When a surface Cu atom (bonded to 8 Cu, and to S of the adsorbate; 0.1 Å above the adsorbate-free surface's top heavy atom; one of 2 alike) beside intact adsorbed EtSH on clean Cu(100) (coverage 0.99 per nm²) is calculated with r²SCAN on r²SCAN+rVV10 geometries, the Bader charge of Cu (ground state) is 0.10 e, the Bader charge of Cu (with the core hole, counting its charge) is 0.58 e and the range of the initial-state Cu 2p3/2 shifts over the like atoms (highest less lowest) is 0.06 eV.